With DFT (r2SCAN), we obtain for Sr3Au2Sn2 [C2/m] a volume of 30.8 Å^3/atom.
With DFT (r2SCAN), we obtain for La4Mg [R-3m] a N(EF) of 1.48 per eV per atom.